## orthorhombic BiCuSF2(110) surface (space group Cmcm), 11.0 Å film
r²SCAN results
γ_surf: 0.3 J m⁻²

## tetragonal VLaO4(001) surface (space group I41/a), 11.9 Å film
MACE-MPA-0 (machine-learned potential) results
γ_surf: 0.7 J m⁻²

## TaB2 (space group I41/amd), (100) surface, 4.8 Å film
r²SCAN results
γ_surf: 2.8 J m⁻²

## tetragonal Sn4Rh(110) surface (space group I41/acd), 6.6 Å film
PET-OMAD-S (machine-learned potential) results
γ_surf: 0.8 J m⁻²

## tetragonal Ti2CO(110) surface (space group I41/amd), 9.0 Å film
r²SCAN results
γ_surf: 2.8 J m⁻²

## tetragonal PdIr4Nb5(101) surface (space group P4/mmm), 11.2 Å film
r²SCAN+SOC results
remark: doubtful: it includes the strain energy of another functional's geometry
γ_surf: 2.7 J m⁻²

## monoclinic AlAg2La8(010) surface (space group C2/m), 7.7 Å film
HSE results
remark: doubtful: it includes the strain energy of another functional's geometry
γ_surf: 0.8 J m⁻²

## tetragonal AuIrSr4(101) surface (space group P4/mmm), 12.7 Å film
PET-OMat-S (machine-learned potential) results
γ_surf: 0.3 J m⁻²

## rhombohedral V6Ta7(10-11) surface (space group R-3m), 12.9 Å film
HSE results
remark: doubtful: it includes the strain energy of another functional's geometry
γ_surf: 2.9 J m⁻²

## tetragonal Al3Ag(100) surface (space group P4/nmm), 12.9 Å film
EAM (force field) results
γ_surf: 1.1 J m⁻²

## VRh2Ga (space group I4/mmm), (100) surface, 3.9 Å film
HISS results
remark: doubtful: it includes the strain energy of another functional's geometry
γ_surf: 2.1 J m⁻²

## hexagonal TaLiO2(11-20) surface (space group P63/mmc), 4.3 Å film
GGA-PBEsol results
γ_surf: 2.4 J m⁻²

## Ba2AuCu (space group Amm2), (010) surface, 9.1 Å film
HISS results
remark: doubtful: it includes the strain energy of another functional's geometry
γ_surf: 0.5 J m⁻²

## tetragonal Ni4ScMg3(110) surface (space group P4/mmm), 10.9 Å film
HSE results
remark: doubtful: it includes the strain energy of another functional's geometry
γ_surf: 1.3 J m⁻²

## orthorhombic Al5Ru6Ti(010) surface (space group Cmmm), 6.3 Å film
PET-MAD-S 1.6 (machine-learned potential) results
γ_surf: 2.4 J m⁻²

## tetragonal ordered Mg0.8Zn0.2In(101) surface (space group P4/mmm), 6.3 Å film
GGA-PBEsol results
γ_surf: 0.6 J m⁻²

## tetragonal ordered W1.5Mo0.5Cr(110) surface (space group P4/mmm), 6.5 Å film
HSE results
remark: doubtful: it includes the strain energy of another functional's geometry
γ_surf: 3.8 J m⁻²

## tetragonal Al2BaS4(100) surface (space group I422), 3.8 Å film
HSE results
γ_surf: 0.2 J m⁻²

## rhombohedral In5Te2SeS2(11-20) surface (space group R-3m), 4.1 Å film
rev-vdW-DF2 results
remark: doubtful: it includes the strain energy of another functional's geometry
γ_surf: 0.3 J m⁻²

## NaLuPo2 (space group R-3m), (11-20) surface, 6.6 Å film
GGA-PBEsol results
γ_surf: 0.6 J m⁻²

## hexagonal BiCuSr(11-20) surface (space group P-6m2), 18.2 Å film
GGA-PBEsol results
γ_surf: 0.8 J m⁻²

## tetragonal ZnFe8(110) surface (space group I4/mmm), 11.9 Å film
HSE results
remark: doubtful: it includes the strain energy of another functional's geometry
γ_surf: 2.2 J m⁻²

## orthorhombic SnAg3(100) surface (space group Imm2), 4.7 Å film
HSE results
remark: doubtful: it includes the strain energy of another functional's geometry
γ_surf: 0.7 J m⁻²

## rhombohedral CoMgO3(10-11) surface (space group R-3), 8.1 Å film
GGA-PBEsol results
γ_surf: 1.8 J m⁻²

## monoclinic InRuO4(001) surface (space group P2/c), 10.4 Å film
r²SCAN results
remark: not the ground state
γ_surf: 1.5 J m⁻²

## orthorhombic ZnCu6Pt5(001) surface (space group Immm), 5.7 Å film
GGA-PBEsol results
γ_surf: 2.1 J m⁻²

## trigonal MoCsTeO6(11-20) surface (space group P312), 10.7 Å film
PET-OMat-S (machine-learned potential) results
γ_surf: 0.0 J m⁻²

## rhombohedral Sn3Au2(10-11) surface (space group R-3c), 11.7 Å film
GGA-PBEsol results
γ_surf: 0.5 J m⁻²

## 4H-Ag (space group P63/mmc), (11-20) surface, 5.7 Å film
LDA results
remark: doubtful: it includes the strain energy of another functional's geometry
γ_surf: 1.3 J m⁻²
experiment: Ag (Fm-3m): mean surface energy 1.14 J/m² (crystal-vapor)

## TiV3C2P2 (space group P3m1), (11-20) surface, 6.1 Å film
HSE results
remark: doubtful: it includes the strain energy of another functional's geometry
γ_surf: 2.7 J m⁻²

## orthorhombic WTa2(001) surface (space group Cmcm), 9.2 Å film
mBEEF results
remark: doubtful: it includes the strain energy of another functional's geometry
γ_surf: 2.7 J m⁻²

## AuAgIn (space group I4mm), (110) surface, 12.6 Å film
r²SCAN+SOC results
remark: doubtful: it includes the strain energy of another functional's geometry
γ_surf: 0.5 J m⁻²